DFT results

At the HSE06 on r²SCAN geometries level, an In atom (bonded to 7 O; 3.92 Å from the defect) at interstitial H (charge +1; as a hydroxyl; nearest metals Zn at 2.3 Å, In at 2.3 Å, Zn at 2.4 Å, Ga at 2.7 Å and Zn at 3.0 Å) in amorphous indium gallium zinc oxide with an atomic ratio of In:Ga:Zn = 2:1:3 (remark: such values missed their lab check, which had only other elements; a learned potential made the glass; the sign means little, as η is near 1) shows a quadrupole coupling constant C_Q of ¹¹⁵In of 179 MHz.